At the transition-state theory on r²SCAN+rVV10 level, the reaction C2H5* → H* + C2H4(g) (β-hydride elimination; the group's β H atom goes to the In atom that bore the alkyl) at two neighbouring top atoms (In-C2H5 and In-H) on H-passivated InN(0001), except at the reaction site (three-quarters of the surface atoms H-terminated, A = 1.30 nm² per cell) (remark: not checked against measurements; the products lie above the transition state) shows a log10(k/s⁻¹) at 400 °C of 4.7, a log10(k/s⁻¹) at 550 °C of 6.2 and a log10(k/s⁻¹) at 700 °C of 7.3.
According to transition-state theory on r²SCAN+rVV10, the etch step (*N)2(*NH)Si(NH2) + HF(g) + H2O(g) → (*N)2SiF(NH2)···*NH2 + H2O(g) (HF adding across the Si-N back bond (to *NH), with H2O as the proton's relay) on β-Si3N4(0001) with 6.0 NH2 and 6.0 NH per nm² (1.50 nm² cell) (remark: this method missed its lab check on barriers; a lower path may exist; the products lie above the transition state) has a log10 of the surface reaction rate constant in s⁻¹ at 25 °C, from the adsorbed state of -11.0, a log10 of the surface reaction rate constant in s⁻¹ at 250 °C, from the adsorbed state of -1.0 and a log10 of the surface reaction rate constant in s⁻¹ at 600 °C, from the adsorbed state of 4.2.
According to transition-state theory on HSE06-D3(BJ)//r²SCAN+rVV10, the reaction Ga(C2H5)2* → GaC2H5* + H* + C2H4(g) (β-hydride elimination; the group's β H atom goes to a surface In atom that is bonded to its site) at two bonded surface atoms (In-H and P-Ga(C2H5)2) on otherwise clean InP(110) (1.47 nm² cell) (remark: not checked against measurements; the products lie above the transition state) has a decadic logarithm of the kinetic constant in 1/s from the starting configuration of the reaction path at 400 °C of 0.0, a decadic logarithm of the kinetic constant in 1/s from the starting configuration of the reaction path at 550 °C of 2.4 and a decadic logarithm of the kinetic constant in 1/s from the starting configuration of the reaction path at 700 °C of 4.1.
At the transition-state theory on rev-vdW-DF2//r²SCAN+rVV10 level, the reaction O-Mn(EtCp)* + H2S → O-Mn(SH)* + EtCpH (co-reactant's ligand exchange; following O-H* + Mn(EtCp)2 → O-Mn(EtCp)* + EtCpH; the grafted Mn is bonded to one O and one OH of the surface) on α-cristobalite SiO₂(101) terminated by 4.9 non-geminal single silanol groups per nm² (1.63 nm² slab cell) (remark: r2SCAN+rVV10 missed its lab check on barriers; the products lie above the transition state) shows a log10 of the surface reaction rate constant in s⁻¹, starting from the adsorbed state, at 300 °C of 8.4 and a log10 of the surface reaction rate constant in s⁻¹, starting from the adsorbed state, at 400 °C of 8.9.
According to transition-state theory on RPBE//r²SCAN+rVV10, the reaction CH3* + H* → CH4(g) (recombinative desorption) at two bonded surface atoms (Ga-CH3 and N-H) on otherwise clean GaN(101̄0) under −1.5% in-plane strain (1.28 nm² slab cell) (remark: r2SCAN+rVV10 missed its lab check on barriers) has a log10(k/s⁻¹) at 700 °C of 1.5, a log10(k/s⁻¹) at 900 °C of 3.5 and a log10(k/s⁻¹) at 1100 °C of 4.9.
According to transition-state theory on r²SCAN+rVV10, the etch step *GaCl2 + Cl2(g) → *GaCl2-Cl + Cl (on 1 As), where Cl is shared with Ga (Cl2 splitting its Cl-Cl bond; once the site has reacted with 2 Cl2) on bare (110)-oriented GaAs substrate (periodic slab with a lateral area of 1.35 nm²) (remark: not checked against measurements; a barrierless path may exist; a higher saddle may lie on the way; a lower path may exist; the molecule first splits at other atoms; the saddle covers only a later part of the step) has a log (base 10) of the forward rate constant in 1/s at 25 °C, with the barrier measured from the start of the path of 7.8, a log (base 10) of the forward rate constant in 1/s at 250 °C, with the barrier measured from the start of the path of 9.9 and a log (base 10) of the forward rate constant in 1/s at 600 °C, with the barrier measured from the start of the path of 11.0.
According to transition-state theory on rev-vdW-DF2//r²SCAN+rVV10, the reaction SiHCl* → SiCl* + H* (decomposition of an adsorbed fragment; the group's H moves to a surface Ge atom that is bonded to its site) bridging neighbouring atoms of two dimers in one row (Si and Si) on otherwise clean Si₀.₅Ge₀.₅(001)-2×1 with its in-plane lattice constant fixed to that of Si (strain −2.0%) (2.36 nm² slab cell) (remark: r2SCAN+rVV10 missed its lab check on barriers; one random arrangement of the alloy; the reference surface relaxed to a lower form) has a log10(k/s⁻¹) at 400 °C of 6.6, a log10(k/s⁻¹) at 600 °C of 8.2, a log10(k/s⁻¹) at 800 °C of 9.1 and a log10(k/s⁻¹) at 1000 °C of 9.8.
At the transition-state theory on rev-vdW-DF2//r²SCAN+rVV10 level, the reaction OH* + phenol → OPh* + H2O (surface group's replacement) on hydroxylated TiO₂ (anatase) (001), 4.7 terminal OH/nm^2 (1.28 nm² slab cell) (remark: not checked against measurements; the products lie above the transition state) shows a log10 of the surface reaction rate constant in s⁻¹, starting from the adsorbed state, at 300 °C of 7.8 and a log10 of the surface reaction rate constant in s⁻¹, starting from the adsorbed state, at 400 °C of 8.5.
At the transition-state theory on RPBE//r²SCAN+rVV10 level, the reaction O-Ta(NMe2)4* + H2O → O-Ta(NMe2)3(OH)* + HNMe2 (co-reactant's ligand exchange; following O-H* + Ta(NMe2)5 → O-Ta(NMe2)4* + HNMe2; the grafted Ta is bonded to one O and one OH of the surface) on m-HfO₂(1̄11) surface with mixed hydroxylation, 2.3 bridging and 2.3 terminal OH per nm² (1.31 nm² slab cell) (remark: r2SCAN+rVV10 missed its lab check on barriers; a barrierless path may exist; the barrier may be largely the molecule's release from another site) shows a log10 of the surface reaction rate constant in s⁻¹, starting from the adsorbed state, at 400 °C of 1.2.
According to transition-state theory on r²SCAN+rVV10, the reaction Si-H* + Cu(acac)2 → Si-Cu(acac)* + Hacac (ligand exchange on a hydrogen-ended surface) on H-terminated Si(100)-(2×1) with one H per dimer atom (1.18 nm² slab cell) (remark: not checked against measurements; crowded by its periodic images) has a log10 of the surface reaction rate constant in s⁻¹, starting from the adsorbed state, at 100 °C of -3.1, a log10 of the surface reaction rate constant in s⁻¹, starting from the adsorbed state, at 200 °C of 0.3, a log10 of the surface reaction rate constant in s⁻¹, starting from the adsorbed state, at 300 °C of 2.5 and a log10 of the surface reaction rate constant in s⁻¹, starting from the adsorbed state, at 400 °C of 4.0.
At the transition-state theory on rev-vdW-DF2//r²SCAN+rVV10 level, the etch step I(g) → I (on its neighbour Ge), with the surface's Ge-Ge (the named bond) parted, which frees GeI3 (the first reaction of I• near the Ge-Ge back bond of (*Ge)GeI3) on Ge(111) with one H bonded to every outermost Ge atom (lateral cell area of 1.25 nm²) (remark: r2SCAN+rVV10 missed its lab check on barriers; a barrierless path may exist; a lower path may exist; another bond may react more easily; semilocal DFT tends to lower or remove radicals' barriers) shows a log10 of the surface reaction rate constant in s⁻¹ at 25 °C, from the adsorbed state of 4.2, a log10 of the surface reaction rate constant in s⁻¹ at 250 °C, from the adsorbed state of 7.8 and a log10 of the surface reaction rate constant in s⁻¹ at 600 °C, from the adsorbed state of 9.7.
At the transition-state theory on rev-vdW-DF2//r²SCAN+rVV10 level, the reaction O-H* + Ti(NMe2)4 → O-Ti(NMe2)3* + HNMe2 (first ligand exchange) on monoclinic ZrO₂(1̄11) surface, hydroxylated to 2.3 terminal OH nm⁻² and 2.3 bridging OH nm⁻², with 2.3 H₂O nm⁻² (1.33 nm² slab cell) (remark: r2SCAN+rVV10 missed its lab check on barriers; a barrierless path may exist; a lower path may exist) shows a log10 of the surface reaction rate constant in s⁻¹, starting from the adsorbed state, at 100 °C of 11.7, a log10 of the surface reaction rate constant in s⁻¹, starting from the adsorbed state, at 200 °C of 11.9, a log10 of the surface reaction rate constant in s⁻¹, starting from the adsorbed state, at 300 °C of 12.0 and a log10 of the surface reaction rate constant in s⁻¹, starting from the adsorbed state, at 400 °C of 12.1.
According to transition-state theory on r²SCAN+rVV10, the reaction O-H* + SiH3(NiPr2) → O-SiH3* + HNiPr2 (first ligand exchange) on hydroxylated hexagonal La2O3(0001), with 10.0 OH per nm² (1.20 nm² cell) (remark: this method missed its lab check on barriers; a higher saddle may lie on the way) has a log10 of the surface reaction rate constant in s⁻¹, starting from the adsorbed state, at 100 °C of 11.2, a log10 of the surface reaction rate constant in s⁻¹, starting from the adsorbed state, at 200 °C of 11.5, a log10 of the surface reaction rate constant in s⁻¹, starting from the adsorbed state, at 300 °C of 11.8 and a log10 of the surface reaction rate constant in s⁻¹, starting from the adsorbed state, at 400 °C of 11.9.
At the transition-state theory on r²SCAN+rVV10 level, the ligand transfer F* + AlCl(CH3)2 → Cl* + AlF(CH3)2, which hands Cl to a top Y atom (originally bonded to 8 F) on YF3(010) (1.66 nm² cell) (remark: this method missed its lab check on barriers; a higher saddle may lie on the way; a lower path may exist; the products lie above the transition state) shows a log10 of the surface reaction rate constant in s⁻¹ at 150 °C, from the adsorbed state of 8.6, a log10 of the surface reaction rate constant in s⁻¹ at 250 °C, from the adsorbed state of 9.4 and a log10 of the surface reaction rate constant in s⁻¹ at 350 °C, from the adsorbed state of 9.9.
At the transition-state theory on HSE06-D3(BJ)//r²SCAN+rVV10 level, the reaction O-H* + SiH(NMe2)3 → O-SiH(NMe2)2* + HNMe2 (first ligand exchange) on α-Al₂O₃(0001) after chlorination, bearing 5.1 terminal Cl and 5.1 bridging OH per nm² (1.37 nm² slab cell) (remark: r2SCAN+rVV10 missed its lab check on barriers) shows a log10 k (s⁻¹) for barrier crossing starting from an intermediate, 100 °C of -25.1, a log10 k (s⁻¹) for barrier crossing starting from an intermediate, 200 °C of -17.0, a log10 k (s⁻¹) for barrier crossing starting from an intermediate, 300 °C of -11.7 and a log10 k (s⁻¹) for barrier crossing starting from an intermediate, 400 °C of -8.0.
At the transition-state theory on r²SCAN+rVV10 level, the reaction H* + H* → H2(g) (recombinative desorption) at two neighbouring top atoms (Al-H and Al-H) on H-covered AlN(0001) (H on three top atoms in four, 1.00 nm² cell) (remark: this method missed its lab check on barriers; a higher saddle may lie on the way; the products lie above the transition state) shows a log10 of the barrier-crossing rate constant (k in s⁻¹) at 1100 °C of 5.3, a log10 of the barrier-crossing rate constant (k in s⁻¹) at 1350 °C of 6.6 and a log10 of the barrier-crossing rate constant (k in s⁻¹) at 1600 °C of 7.5.